{"formula": "BaSn2AsN", "sg": "P-1", "xc": "DFT (r2SCAN)", "volume [Å³ per atom]": 33.4}
{"formula": "Y₂ZrO₅", "sg": "Pnma", "xc": "DFT (r2SCAN)", "shear modulus [GPa]": 104, "Young's modulus [GPa]": 263}